Computed values

crystal	system	functional	Si(central)–P(leaving) Wiberg index	IAO net charge q(Si) of the central atom [e]	leaving-phosphorus IAO charge [e]	Wiberg bond index of the forming Si–O bond
second transition state in the aqueous cleavage of the Si-P bond of SiH2(OH)-PH2 (a cluster model of phosphorus-doped silicon) by water (helped by H3PO4)	3 further explicit waters, etchant at 1 mol/L, associative path; at this point: Si-O forms	ωB97M-V/SMD//B3LYP-D4	0.78	1.07	0.40	0.03